Calculations on SrPa2O6 (space group Immm, #71) with HSE yield a calculated direct gap Eg^dir of 4.56 eV and a bandgap calculated with spin–orbit coupling (SOC) of 4.45 eV.

Calculations on scandium chromate (space group R-3, #148) with r²SCAN+rVV10 yield a calculated direct gap Eg^dir of 2.70 eV.

Calculations on Mg2CdSb2 (space group Ibca, #73) with r²SCANh yield a calculated direct gap Eg^dir of 1.38 eV, a bandgap calculated with spin–orbit coupling (SOC) of 0.98 eV, a crystal density of 4.52 g/cm³ and a ΔE vs. competing phases of 12 meV atom⁻¹.

Calculations on PbCl2-type barium iodide with HSE yield a calculated direct gap Eg^dir of 4.43 eV, a bandgap calculated with spin–orbit coupling (SOC) of 4.06 eV, a crystal density of 4.99 g/cm³ and a ΔE vs. competing phases of 8 meV atom⁻¹. Experimentally, it has a density of 5.15 g/cm³ (C23).